Computed values

- dehydrated a-SiO2 surface carrying free OH groups (1.4 per nm²) alongside strained, exposed Si atoms, C atom (bonded to 3 H and C; one of 4 alike) of intact adsorbed Hf(NEtMe)4, coverage 0.69 × 10¹⁴ cm⁻²: HSE06 ΔSCF on r²SCAN+rVV10 geometries (remark: its lab check passed, but had no case like this; one small patch, and a learned potential made the glass; the surface is metastable, as it has a lower form; at best metastable, as a reacted form is lower) C 1s core-level binding energy (CLBE, from the surface's pre-adsorption vacuum level, aligned to one measured peak) 290.20 eV